First-principles data

Formula & Symmetry & Method & Hole mass (harmonic mean over directions) [m_e] & Highest zone-centre vibration of the computed cell [cm⁻¹] & Energy of mixing from SiC and SnC in the F-43m structure [meV/atom] \\
\hline
Sn2SiC3 & Imm2 & DFT-r2SCAN & 0.338 & 783.6 & 62.79 \\